3C-SiC (F-43m) with Se on 6.25% of the C sites (3.0×10²¹ cm⁻³), periodic array of neutral dopants, at the undoped r2SCAN lattice, no spin-orbit coupling
functional: HSE06 on r2SCAN geometries
remark: not checked against measurements; the Fermi level is uncertain
height of the Fermi level above the conduction band bottom: 1.209 eV

HfS<sub>2</sub> (P-3m1) with 5.56% Br substitution for S (1.7×10²¹ cm⁻³), bulk layered structure, periodically repeated neutral impurities, r2SCAN+rVV10 lattice of the pure host, spin-orbit coupling not included
functional: HSE06 on r2SCAN+rVV10 geometries
remark: not checked against measurements
Fermi level position above the CBM (pristine host, same electron density, compensating jellium): 0.185 eV

MgZnO<sub>2</sub>:Si (space group Pmc2₁) with Si substituting 6.25% of Zn, [Si_Zn] = 1.3×10²¹ cm⁻³, ordered alloy, periodically repeated neutral dopants, lattice constants fixed at the undoped r2SCAN values, no SOC
functional: HSE06 on r2SCAN geometries
remark: not checked against measurements
height of the Fermi level above the conduction band bottom: 1.655 eV

α-Ga2O3 (R-3c) with Zr on 1.56% of the Ga sites (6.5×10²⁰ cm⁻³), periodic array of neutral dopants, at the undoped r2SCAN lattice, no spin-orbit coupling
functional: LAK on r2SCAN geometries
remark: not checked against measurements
Fermi level position above the CBM (pristine host, same electron density, compensating jellium): 0.865 eV

wurtzite-structure CdS (P6₃mc) with an Ga concentration of 1.2×10²¹ cm⁻³, i.e. 6.25% of the Cd replaced, periodic doping, neutral charge state, lattice vectors held at pristine r2SCAN+rVV10 values, SOC off
functional: r2SCAN meta-GGA
remark: not checked against measurements
Fermi level position above the CBM (pristine host, same electron density, compensating jellium): 1.357 eV

wurtzite CdS (P63mc) with Cl on 2.78% of the S sites (5.5×10²⁰ cm⁻³), periodic array of neutral dopants, at the undoped r2SCAN+rVV10 lattice, no spin-orbit coupling
functional: LAK on r2SCAN geometries
remark: not checked against measurements
height of the Fermi level above the conduction band bottom: 0.870 eV

Ge-doped InN (P63mc, 2.78% of In sites substituted, 8.9×10²⁰ cm⁻³), neutral dopants in a periodic supercell, undoped r2SCAN lattice parameters, without SOC
functional: r2SCAN meta-GGA
remark: not checked against measurements
electron Fermi energy (E<sub>F</sub> − E<sub>c</sub>) from the unperturbed host band structure at the same carrier concentration: 1.582 eV
density of states at the Fermi energy for a rigid-band model of the pristine host with equal electron density: 1.7e+21 per eV per cm³

H-substituted cubic SrTiO<sub>3</sub> (Pm-3m) ([H] = 6.2×10²⁰ cm⁻³, 1.23% of O sites), neutral dopants in a periodic supercell, undoped r2SCAN lattice parameters, without SOC
functional: TASK on r2SCAN geometries
remark: not checked against measurements
Fermi level position above the CBM (pristine host, same electron density, compensating jellium): 0.103 eV

F-43m AlP with [Te_P] = 1.5×10²¹ cm⁻³ (6.25% of P sites), neutral dopants in a periodic supercell, undoped r2SCAN lattice parameters, without SOC
functional: LAK on r2SCAN geometries
remark: not checked against measurements
height of the Fermi level above the conduction band bottom: 0.435 eV

wurtzite CdSe (P63mc) with I on 1.39% of the Se sites (2.4×10²⁰ cm⁻³), periodic array of neutral dopants, at the undoped r2SCAN+rVV10 lattice, no spin-orbit coupling
functional: r2SCAN meta-GGA
remark: not checked against measurements
Fermi level position above the CBM (pristine host, same electron density, compensating jellium): 0.815 eV

cubic SrTiO<sub>3</sub> (Pm-3m) doped with Cl on 4.17% of the O sites (2.1×10²¹ cm⁻³), neutral dopants in a periodic supercell, undoped r2SCAN lattice parameters, without SOC
functional: HSE06 on r2SCAN geometries
remark: not checked against measurements; forms that distort the whole host were lower; the Fermi level is uncertain
height of the Fermi level above the conduction band bottom: 0.227 eV

wz-CdSe (P6_3mc) with 2.78% Ga substitution on the Cd sublattice, 4.9×10²⁰ cm⁻³, periodic doping, neutral charge state, lattice vectors held at pristine r2SCAN+rVV10 values, SOC off
functional: TASK on r2SCAN geometries
remark: not checked against measurements
height of the Fermi level above the conduction band bottom: 0.868 eV

rutile-phase GeO<sub>2</sub> (space group P42/mnm) with 3.12% of the O atoms replaced by Cl (2.2×10²¹ cm⁻³), neutral dopants in a periodic supercell, undoped r2SCAN lattice parameters, without SOC
functional: HSE06 on r2SCAN geometries
remark: not checked against measurements
Fermi level position above the CBM (pristine host, same electron density, compensating jellium): 1.657 eV